Simulation summary

At the r2SCAN meta-GGA level, In3GaAl3N7 in No. 160 shows a harmonic average of the effective mass of holes over crystal directions of 0.562 mₑ.
According to vdW-DF-cx, Ti3AlC2 in P63/mmc (-3% biaxial strain in the (11-20) plane) has an average volume per atom of 12.0 Å³ per atom.
According to optB86b-vdW, C14H14N4O6 in P-1 has a computed band-gap energy of 1.94 eV.
At the SevenNet-l3i5+D3(BJ) (machine-learned potential) level, ordered In0.4Al0.6P in No. 160 ((10-10) in-plane biaxial strain of -1.5%) shows an energy relative to the unstrained structure of 4.363 meV/atom and a half-trace of the in-plane stress tensor (compression negative) of -2.127 GPa.